r²SCAN run on amorphous InGaZnO4 (cooled at 3 K/ps), Ga atom (bonded to 5 O; 3.39 Å from the defect) at an O vacancy (charge +2; the missing O was bonded to 3 In; nearest metals In at 2.2 Å, In at 2.3 Å, In at 2.4 Å, Zn at 2.8 Å and Ga at 3.4 Å) (remark: such values missed their lab check; a learned potential made the glass; includes a lasting rearrangement of the glass) finished: ⁷¹Ga C_Q = 22.0 MHz, asymmetry parameter of the nuclear quadrupole interaction = 0.50